First-principles data

r2SCAN predicts that tetragonal AlGa4Co (space group No. 140) has a formation energy of -0.1 eV/atom. r2SCAN gives the (11-21) surface of Ta9Ir2Cu (space group P-3c1) a surface energy of 2.9 J/m2. HSE06 gives orthorhombic VFe5Ca4O14 (space group No. 28) a calculated least direct gap of 3.12 eV. r2SCAN gives orthorhombic ZnBaO (space group No. 63) a formation energy of -1.8 eV/atom. r2SCAN predicts that Au2RuO5 (space group P21/c) has a formation energy of -0.4 eV/atom. an optimally tuned hybrid (PBE-based) gives zircon-type VYO4 a tuned share of exact exchange at short range of 22.9 % and a spread of the Wannier function that it's tuned on of 1.11 Å². r2SCAN predicts that monoclinic Al2BeGeN4 (space group No. 7) has a net magnetic moment of 0.0 μB/atom. r2SCAN predicts that orthorhombic In4LaCa (space group No. 44) has a volume of 28 Å³/atom. r2SCAN predicts that monoclinic CuNiV2 (space group No. 11) has a formation energy of -0.1 eV/atom. r2SCAN+rVV10 predicts that ZrBe2C2 (space group P-3m1) has a density of 4.71 g/cm³, an energy above competing phases of 67 meV/atom, a cohesive energy of 6.35 eV/atom and a states at Fermi level of 0.06 per eV per atom. r2SCAN predicts that triclinic CuSrS2O6 (space group No. 2) has a calculated band gap of 0.1 eV. r2SCAN+rVV10 gives hexagonal GaScTe2Se (space group No. 194) a formation energy of -0.8 eV/atom. r2SCAN+rVV10 gives monoclinic CrBi2S4 (space group No. 12) a formation energy of -0.6 eV/atom. r2SCAN gives the monoclinic CaB2O4 (10-1) surface (space group No. 14) a surface energy of 1.0 J/m2. r2SCAN+U+rVV10 gives triclinic CrAuF7 (space group No. 2) a calculated least direct gap of 1.69 eV. r2SCAN+rVV10 predicts that trigonal MgYAsS (space group No. 156) has a volume of 24 Å³/atom.